DFT results

harmonic transition-state theory on RPBE//rev-vdW-DF2 gives the reaction Mo(CH3NCH2)(N(CH3)2)* → Mo(N(CH3)2)* + CH3NCH2* on Si-terminated tetragonal MoSi2(112) a log10 of the forward rate constant in s⁻¹ (200 °C) of 3.1, a log10 of the forward rate constant in s⁻¹ (300 °C) of 5.0, a log10 of the forward rate constant in s⁻¹ (400 °C) of 6.4 and a log10 of the backward rate constant in s⁻¹ (300 °C, per site at unit coverages) of 7.7.
harmonic transition-state theory on r2SCAN+rVV10//rev-vdW-DF2 predicts that the reaction SiH3I* → SiH2I* + H* on Si-terminated ZrSi2(021) (axes c < a < b) (remark: the same calculation in rev-vdW-DF2 missed its lab check on barriers) has a log10 of the forward rate constant in s⁻¹ (200 °C) of 10.9, a log10 of the forward rate constant in s⁻¹ (300 °C) of 11.3, a log10 of the forward rate constant in s⁻¹ (400 °C) of 11.5, a log10 of the backward rate constant in s⁻¹ (300 °C, per site at unit coverages) of -1.1 and a log10 of the reaction probability per collision from the gas (300 °C) of -0.6.
harmonic transition-state theory on r2SCAN+rVV10//rev-vdW-DF2 gives the reaction CCHCHCHCH(C)O* → CHCHCHC* + CCHO* on Ru(10-11) (remark: the same calculation in rev-vdW-DF2 missed its lab check on barriers) a log10 of the forward rate constant in s⁻¹ (200 °C) of 9.2, a log10 of the forward rate constant in s⁻¹ (300 °C) of 10.0, a log10 of the forward rate constant in s⁻¹ (400 °C) of 10.5 and a log10 of the backward rate constant in s⁻¹ (300 °C, per site at unit coverages) of -1.0.
harmonic transition-state theory on rev-vdW-DF2 predicts that the surface reaction BO(ads) → B(ads) + O(ads) on Mo(110) (remark: this method missed its lab check on barriers) has a log10 of the forward rate constant in s⁻¹ (200 °C) of 2.0, a log10 of the forward rate constant in s⁻¹ (300 °C) of 3.9, a log10 of the forward rate constant in s⁻¹ (400 °C) of 5.3 and a log10 of the backward rate constant in s⁻¹ (300 °C, per site at unit coverages) of 2.0.
harmonic transition-state theory on RPBE//rev-vdW-DF2 gives the reaction Co(tmeda)* → Co(CH3N(CH3)CH2CHN(CH3)CH3)* + H* on Al/Co-terminated CoAl(110) (tmeda: tetramethylethylenediamine) (remark: may include the slab's own magnetism; the barrier may be too low, as DFT didn't follow the whole path) a log10 of the forward rate constant in s⁻¹ (200 °C) of 1.0, a log10 of the forward rate constant in s⁻¹ (300 °C) of 3.1, a log10 of the forward rate constant in s⁻¹ (400 °C) of 4.6 and a log10 of the backward rate constant in s⁻¹ (300 °C, per site at unit coverages) of 5.6.
harmonic transition-state theory on RPBE//rev-vdW-DF2 predicts that the reaction CH3CH(CH)NC(CH3)NCH(CH3)CH3* → CH3CH(CH)NC(CH3)NCH(CH2)CH3* + H* on Co(0001) has a log10 of the forward rate constant in s⁻¹ (200 °C) of 4.2, a log10 of the forward rate constant in s⁻¹ (300 °C) of 5.7, a log10 of the forward rate constant in s⁻¹ (400 °C) of 6.8 and a log10 of the backward rate constant in s⁻¹ (300 °C, per site at unit coverages) of 8.5.
harmonic transition-state theory on r2SCAN+rVV10//rev-vdW-DF2 gives decomposition of surface-bound CHC to surface CH and a C adatom on Si-terminated tetragonal WSi₂(112) (remark: the same calculation in rev-vdW-DF2 missed its lab check on barriers; a much lower path may exist) a log10 of the forward rate constant in s⁻¹ (200 °C) of -9.9, a log10 of the forward rate constant in s⁻¹ (300 °C) of -5.9 and a log10 of the forward rate constant in s⁻¹ (400 °C) of -3.0.
harmonic transition-state theory on rev-vdW-DF2 gives the surface step H₂O* + I* → HI* + OH* on the Al/Rh-terminated (110) face of RhAl (remark: this method missed its lab check on barriers) a log10 of the forward rate constant in s⁻¹ (200 °C, per site at unit coverages) of 0.0, a log10 of the forward rate constant in s⁻¹ (300 °C, per site at unit coverages) of 2.1, a log10 of the forward rate constant in s⁻¹ (400 °C, per site at unit coverages) of 3.6 and a log10 of the backward rate constant in s⁻¹ (300 °C, per site at unit coverages) of 11.9.
harmonic transition-state theory on optB88-vdW//rev-vdW-DF2 gives the reaction AlH3I* → AlH2I* + H* on Cu(111) (remark: the same calculation in rev-vdW-DF2 missed its lab check on barriers; a bond is so stretched that an adsorbate may be little more than its pieces; the path may not begin at the reactant's pose; the saddle is mainly another motion than the bond's breaking) a log10 of the forward rate constant in s⁻¹ (200 °C) of 12.3, a log10 of the forward rate constant in s⁻¹ (300 °C) of 12.3 and a log10 of the forward rate constant in s⁻¹ (400 °C) of 12.4.
harmonic transition-state theory on optB88-vdW//rev-vdW-DF2 gives the dissociation of adsorbed OH into adsorbed H and O on Rh(111) with 6.0 preadsorbed CH₃C per nm² (supercell area of 1.01 nm²) (remark: the same calculation in rev-vdW-DF2 missed its lab check on clean surfaces' barriers) a log10 of the forward rate constant in s⁻¹ (200 °C) of 4.2, a log10 of the forward rate constant in s⁻¹ (300 °C) of 5.7, a log10 of the forward rate constant in s⁻¹ (400 °C) of 6.8 and a log10 of the backward rate constant in s⁻¹ (300 °C, per site at unit coverages) of 4.0.
harmonic transition-state theory on optB88-vdW//rev-vdW-DF2 gives the reaction Ru(tmm)(CO)3* → Ru(CH2C(CH)CH2)(CO)3* + H* on Ru/Si-terminated CsCl-type RuSi(110) precovered with 2.4 tmm per nm² (1.7 nm² cell, tmm: trimethylenemethane) (remark: the same calculation in rev-vdW-DF2 missed its lab check on clean surfaces' barriers; may be too fast, as any rise to the separated fragments isn't counted) a log10 of the forward rate constant in s⁻¹ (200 °C) of -0.5, a log10 of the forward rate constant in s⁻¹ (300 °C) of 1.7, a log10 of the forward rate constant in s⁻¹ (400 °C) of 3.3 and a log10 of the reaction probability per collision from the gas (300 °C, if the layer doesn't block it) of -8.9.
harmonic transition-state theory on r2SCAN+rVV10//rev-vdW-DF2 predicts that CH₃C(CH₂)NCHCNC* → CH₃C(CH₂)NCHC* + CN* over Ni-terminated δ-Ni₂Si (100) (b < a < c) (remark: the same calculation in rev-vdW-DF2 missed its lab check on barriers) has a log10 of the forward rate constant in s⁻¹ (200 °C) of 4.7, a log10 of the forward rate constant in s⁻¹ (300 °C) of 6.2 and a log10 of the forward rate constant in s⁻¹ (400 °C) of 7.3.
harmonic transition-state theory on optB88-vdW//rev-vdW-DF2 gives the reaction MoO(NH2)* → Mo(NH)(OH)* on Mo/N-terminated β-Mo2N(001) (remark: the same calculation in rev-vdW-DF2 missed its lab check on barriers; a much lower path may exist) a log10 of the forward rate constant in s⁻¹ (200 °C) of -13.5, a log10 of the forward rate constant in s⁻¹ (300 °C) of -8.8, a log10 of the forward rate constant in s⁻¹ (400 °C) of -5.6 and a log10 of the backward rate constant in s⁻¹ (300 °C) of -4.2.
harmonic transition-state theory on optB88-vdW//rev-vdW-DF2 gives the surface step NH₃* + O* → NH₂* + OH* on an Ir(111) slab carrying 7.8 preadsorbed O atoms per nm² (supercell area of 1.03 nm²) (remark: the same calculation in rev-vdW-DF2 missed its lab check on clean surfaces' barriers) a log10 of the forward rate constant in s⁻¹ (200 °C, per site at unit coverages) of 5.6, a log10 of the forward rate constant in s⁻¹ (300 °C, per site at unit coverages) of 7.0, a log10 of the forward rate constant in s⁻¹ (400 °C, per site at unit coverages) of 8.0 and a log10 of the backward rate constant in s⁻¹ (300 °C, per site at unit coverages) of 13.1.
harmonic transition-state theory on r2SCAN+rVV10//rev-vdW-DF2 gives CH₃C* ⟶ CH₂C* + H* at the Si-terminated (011) facet of RhSi (MnP structure type, lattice constants b < a < c) (remark: the same calculation in rev-vdW-DF2 missed its lab check on barriers) a log10 of the forward rate constant in s⁻¹ (200 °C) of 7.9, a log10 of the forward rate constant in s⁻¹ (300 °C) of 8.7, a log10 of the forward rate constant in s⁻¹ (400 °C) of 9.3 and a log10 of the backward rate constant in s⁻¹ (300 °C, per site at unit coverages) of 6.9.
harmonic transition-state theory on optB88-vdW//rev-vdW-DF2 predicts that the dissociation of adsorbed CH₃CHCH into adsorbed CH₃CCH and H on the Al/Ni-terminated NiAl(110) surface (remark: the same calculation in rev-vdW-DF2 missed its lab check on barriers) has a log10 of the forward rate constant in s⁻¹ (200 °C) of 6.2, a log10 of the forward rate constant in s⁻¹ (300 °C) of 7.4, a log10 of the forward rate constant in s⁻¹ (400 °C) of 8.2 and a log10 of the backward rate constant in s⁻¹ (300 °C, per site at unit coverages) of 4.3.
harmonic transition-state theory on r2SCAN+rVV10//rev-vdW-DF2 gives the reaction TiCl4* + Al* → TiCl3* + AlCl* on Al-terminated Al3Ti(110) (remark: the same calculation in rev-vdW-DF2 missed its lab check on barriers) a log10 of the forward rate constant in s⁻¹ (200 °C, per site at unit coverages) of 5.1, a log10 of the forward rate constant in s⁻¹ (300 °C, per site at unit coverages) of 6.5 and a log10 of the forward rate constant in s⁻¹ (400 °C, per site at unit coverages) of 7.5.
harmonic transition-state theory on optB88-vdW//rev-vdW-DF2 gives the surface reaction SiI* + H* → HI* + Si* on the Si-terminated TaSi₂(101̄2) surface (remark: the same calculation in rev-vdW-DF2 missed its lab check on barriers; the saddle is mainly another motion than the bond's breaking) a log10 of the forward rate constant in s⁻¹ (200 °C, per site at unit coverages) of -4.4, a log10 of the forward rate constant in s⁻¹ (300 °C, per site at unit coverages) of -1.1, a log10 of the forward rate constant in s⁻¹ (400 °C, per site at unit coverages) of 1.3 and a log10 of the backward rate constant in s⁻¹ (300 °C, per site at unit coverages) of 8.9.
harmonic transition-state theory on RPBE//rev-vdW-DF2 gives AlH(CH₃)F* → AlHF* + CH₃* on Al/Ir-terminated IrAl(110) (remark: a bond is so stretched that an adsorbate may be little more than its pieces) a log10 of the forward rate constant in s⁻¹ (200 °C) of 1.3, a log10 of the forward rate constant in s⁻¹ (300 °C) of 3.2, a log10 of the forward rate constant in s⁻¹ (400 °C) of 4.6 and a log10 of the backward rate constant in s⁻¹ (300 °C, per site at unit coverages) of 4.8.
harmonic transition-state theory on r2SCAN+rVV10//rev-vdW-DF2 gives the decomposition Al(CH₃)₃I* → Al(CH₃)₃* + I* over Al-terminated γ-TiAl(110) (remark: the same calculation in rev-vdW-DF2 missed its lab check on barriers; only an estimate, as no saddle converged; the slab's lower magnetic state isn't used) a log10 of the forward rate constant in s⁻¹ (200 °C) of 10.3, a log10 of the forward rate constant in s⁻¹ (300 °C) of 10.9, a log10 of the forward rate constant in s⁻¹ (400 °C) of 11.4 and a log10 of the backward rate constant in s⁻¹ (300 °C, per site at unit coverages) of 7.2.
harmonic transition-state theory on RPBE//rev-vdW-DF2 predicts that *SiHCl → *SiH + *Cl on C54-TiSi₂(111) (Si-terminated) (remark: no saddle, as the path falls straight to the products) has a log10 of the forward rate constant in s⁻¹ (200 °C) of 3.8, a log10 of the forward rate constant in s⁻¹ (300 °C) of 5.3, a log10 of the forward rate constant in s⁻¹ (400 °C) of 6.3 and a log10 of the backward rate constant in s⁻¹ (300 °C, per site at unit coverages) of 8.4.
harmonic transition-state theory on RPBE//rev-vdW-DF2 predicts that the reaction CN* → C* + N* on Si-terminated CoSi2(111) (remark: a much lower path may exist) has a log10 of the forward rate constant in s⁻¹ (200 °C) of -12.3, a log10 of the forward rate constant in s⁻¹ (300 °C) of -7.9 and a log10 of the forward rate constant in s⁻¹ (400 °C) of -4.9.
harmonic transition-state theory on optB88-vdW//rev-vdW-DF2 predicts that the reaction CuCl* → Cu* + Cl* on Al-terminated θ-CuAl2(001) precovered with 15.7 Al per nm² (supercell area of 1.46 nm²) (remark: the same calculation in rev-vdW-DF2 missed its lab check on clean surfaces' barriers; the surface itself rearranges; an adsorbed state may be short-lived; it may split as it lands) has a log10 of the forward rate constant in s⁻¹ (200 °C) of 11.7, a log10 of the forward rate constant in s⁻¹ (300 °C) of 11.8 and a log10 of the forward rate constant in s⁻¹ (400 °C) of 11.9.
harmonic transition-state theory on optB88-vdW//rev-vdW-DF2 predicts that dissociation of adsorbed SiFI₃ into SiFI₂* and I* on Si-terminated NbSi₂(101̄2) (remark: the same calculation in rev-vdW-DF2 missed its lab check on barriers) has a log10 of the forward rate constant in s⁻¹ (200 °C) of 11.1, a log10 of the forward rate constant in s⁻¹ (300 °C) of 11.4, a log10 of the forward rate constant in s⁻¹ (400 °C) of 11.6, a log10 of the backward rate constant in s⁻¹ (300 °C, per site at unit coverages) of -2.2 and a log10 of the reaction probability per collision from the gas (300 °C) of -0.1.